Simulation summary

Task: estimate the PBEsol result for gadolinium-doped Hf0.5Zr0.5O2 in the polar Pca2_1 phase, Gd on 6.25% of cation sites with compensating V_O on 1.56% of O sites ((111) epitaxial film, +2% biaxial strain, alloy modeled by one Hf15Zr15Gd2O63 SQS, polarization reversal of 32 formula units along the lowest path found without constraints) (remark: not checked against measurements).
Answer: energy barrier to polarisation reversal, ΔE_b 16.9 meV per formula unit

Task: estimate the ωB97M(2)//PBE0-D3(BJ) result for the gas-phase reaction Mo((CH3)3CN)2Cl2 → Mo((CH3)3CN)Cl2 + (CH3)3CN (remark: not checked against measurements; a species has a lower, rearranged form).
Answer: enthalpy of reaction at 298 K 462.6 kJ/mol

Q: What does HSE06//r2SCAN+rVV10 give for the removal of one surface atom as CF4(g) on initially bare diamond(100), with symmetric dimers (2×1), after adsorbing 15.8 F per nm² (1.01 nm² cell) (remark: not checked against measurements; an upper bound; r2SCAN+rVV10's magnetism here may be an artefact)?
A: The E_rem, lowest value among the sites found, any ligands sourced from the surface is 6.82 eV.

Q: What does PBE0-D3(BJ)//ωB97X-D3(BJ) give for the gas-phase dissociation LaBr2(NH2) → LaBr2 + NH2 (remark: not checked against measurements)?
A: The dissociation energy at 0 K is 4.13 eV.

Task: estimate the LAK ΔSCF on r2SCAN geometries result for a Ga atom (with a share of the trapped electrons; neighbours O at 1.86, 1.98 and 2.09 Å; nearest metal Zn at 2.53 Å; 1.61 Å from the defect) at an O vacancy (charge 0; the missing O was bonded to 2 Ga and 1 Zn; nearest metals Zn at 1.4 Å, Ga at 1.6 Å, Ga at 2.6 Å, Ga at 3.2 Å and Zn at 3.5 Å) in amorphous InGaZnO4 (cooled at 3 K/ps) (remark: not checked against measurements; a learned potential made the glass).
Answer: Ga 2p XPS binding energy shift vs. the mean over Ga atoms in the defect-free film -0.49 eV

Q: What does ωB97M-V/SMD//B3LYP-D4 give for the second transition state in the aqueous oxidation of the Si-H bond of Si(SiH3)(PH2)(OH)-H (a cluster model of silicon with phosphorus) by H2O2 (3 further explicit waters, etchant at 1 mol/L, multistep oxidation; at this point: H-O forms, Si-H breaks, O-O breaks and H transfer)?
A: The Wiberg bond order between the central Si and the leaving H is 0.57, the intrinsic atomic orbital partial charge on the central silicon atom is 0.99 e and the IAO atomic charge on the departing H atom is -0.20 e.

Q: What does r2SCAN+rVV10 give for a free-standing (001) film of 6 cation layers cut from monoclinic (P21/c) ZrO2 (with 1 × (O replaced by 2 F) on each face per 27 Å² cell) (remark: not checked against measurements)?
A: The effective coordination number (ECN) in cation layer 1 from the surface, top and bottom averaged is 5.9, the effective coordination number (ECN) in cation layer 2 from the surface, top and bottom averaged is 6.7 and the effective coordination number (ECN) in cation layer 3 from the surface, top and bottom averaged is 6.7.

Q: What does scalar-relativistic PBE0 give for a neutral P atom interacting with a neutral Rh atom in vacuum (lowest potential curve found, separated-atom asymptote set to zero) (remark: not checked against measurements)?
A: The potential energy of interaction with the atoms 1.8 Å apart is -2.158 eV and the potential energy of interaction with the atoms 2 Å apart is -2.777 eV.

Task: estimate the r2SCAN-D4//ωB97X-D3(BJ) result for the gas-phase dissociative ionization e⁻ + ZrMeF2 → ZrF2 + CH3⁺ + 2 e⁻ (remark: not checked against measurements; a ground state's spin is unsure).
Answer: 0 K thermochemical limit for the reaction 13.19 eV

Task: estimate the ωB97M-V//ωB97X-D3(BJ) result for the gas-phase dissociative ionization e⁻ + Si(allyl)Cl3 → SiCl3 + allyl⁺ + 2 e⁻ (remark: not checked against measurements).
Answer: 0 K thermochemical limit for the reaction 11.38 eV

Task: estimate the r2SCAN+rVV10 result for a free-standing (-101) film of 8 cation layers cut from monoclinic (P21/c) HfO2 (with 5 H2O taken up on each face per 35 Å² cell) (remark: not checked against measurements; some molecules are loosely bound and turn easily; sensitive to the arrangement of H).
Answer: bond length averaged over cation layer 7 counting inward from the surface with the higher vacuum level E_vac 2.127 Å and bond length averaged over cation layer 8 counting inward from the surface with the higher vacuum level E_vac 2.130 Å

Q: What does ωB97M-V//ωB97X-D3(BJ) give for gaseous RuClBr2 (name: dibromochlororuthenium)?
A: The anion relaxation energy (E_relaxed − E_neutral geometry) is -0.71 eV.